Computed values

## (001) V2Cl surface (space group C222), 23.0 Å thick film
PET-OMAD-S (machine-learned potential) results
surface energy per unit area: 4.0 J m-2

## (100) Pb5Se3Te2 surface (space group C2/m), 19.1 Å thick film
DFT (LDA) results
remark: doubtful: it includes the strain energy of another functional's geometry
surface energy per unit area: 0.5 J m-2

## (001) InAlO3 surface (space group C2/m), 5.9 Å thick film
PBE+D3(BJ) results
remark: doubtful: it includes the strain energy of another functional's geometry
surface energy per unit area: 1.4 J m-2

## (100) In2AlAs3 surface (space group I-4m2), 4.2 Å thick film
optB88-vdW results
remark: doubtful: it includes the strain energy of another functional's geometry
surface energy per unit area: 0.6 J m-2

## (110) Fe4Co surface (space group I4/m), 4.4 Å thick film
MEAM (force field) results
surface energy per unit area: 2.5 J m-2

## ZnGeN2 (zinc germanium dinitride) (space group R3m), (11-20) surface plane, 9.7 Å thick film
DFT (LDA) results
remark: doubtful: it includes the strain energy of another functional's geometry
surface energy per unit area: 1.6 J m-2

## (100) HfZrAl6 surface (space group I4mm), 4.0 Å thick film
PET-OMat-S (machine-learned potential) results
surface energy per unit area: 1.6 J m-2

## bcc Fe (space group Im-3m), (111) surface, 5.7 Å film
DFT-PBEsol results
remark: doubtful: it includes the strain energy of another functional's geometry
surface energy per unit area: 3.2 J m-2
experimental value: Fe (δ, Im-3m): mean surface energy = 1.91 J/m² (at melting point, in argon, zero creep)

## (100) PtPdSi2 surface (space group Pmn21), 7.1 Å thick film
DFT (LDA) results
surface energy per unit area: 1.8 J m-2

## (10-10) hexagonal Laves phase CaMg2 surface, 16.1 Å thick film
MEAM (force field) results
surface energy per unit area: 0.7 J m-2

## HfNb2VC4 (space group R3m), (11-20) surface, 7.9 Å film
PET-MAD-S 1.6 (machine-learned potential) results
surface energy per unit area: 3.5 J m-2

## FeGa3 (iron trigallide) (space group P42/mnm), (001) surface plane, 13.0 Å thick film
MACE-MPA-0 (machine-learned potential) results
surface energy per unit area: 1.3 J m-2

## (100) Mg3Zn2O5 surface (space group C2/m), 13.0 Å thick film
DFT-PBE results
remark: doubtful: it includes the strain energy of another functional's geometry
surface energy per unit area: 2.5 J m-2

## Co2Ge (dicobalt germanide) (space group Pnma), (010) surface plane, 3.8 Å thick film
DFT-PBEsol results
surface energy per unit area: 1.8 J m-2

## (11-20) Cd2SSe surface (space group P3m1), 6.4 Å thick film
PBE+D3(BJ) results
remark: doubtful: it includes the strain energy of another functional's geometry
surface energy per unit area: 0.5 J m-2

## (11-20) Al3PAsSb surface (space group P3m1), 6.2 Å thick film
MACE-MPA-0 (machine-learned potential) results
surface energy per unit area: 0.5 J m-2

## (100) AgCu2Sn2 surface (space group C2/m), 11.6 Å thick film
DFT-PBEsol results
surface energy per unit area: 0.9 J m-2

## K (space group Im-3m), (001) surface, 10.4 Å film
DFT (LDA) results
remark: doubtful: it includes the strain energy of another functional's geometry
surface energy per unit area: 0.1 J m-2
experimental value: K (Im-3m): mean surface energy = 0.12 J/m²

## (10-10) w-boron nitride surface, 11.1 Å thick film
revPBE results
remark: doubtful: it includes the strain energy of another functional's geometry
surface energy per unit area: 1.8 J m-2

## (010) SrCa3O4 surface (space group C2/m), 6.9 Å thick film
DFT-PBEsol results
surface energy per unit area: 1.4 J m-2

## CoNiGe2 (space group Pmc21), (010) surface, 5.9 Å film
DFT-PBE results
surface energy per unit area: 1.8 J m-2

## (10-10) Mo2Ni3P surface (space group P63/mmc), 8.1 Å thick film
PET-OMat-S (machine-learned potential) results
surface energy per unit area: 2.3 J m-2

## RbC8 (rubidium graphite) (space group P6/mmm), (10-10) surface plane, 8.5 Å thick film
DFT (LDA) results
surface energy per unit area: 3.1 J m-2

## (100) Ni2Cu3 surface (space group C2/m), 3.6 Å thick film
DFT (LDA) results
remark: doubtful: it includes the strain energy of another functional's geometry
surface energy per unit area: 2.8 J m-2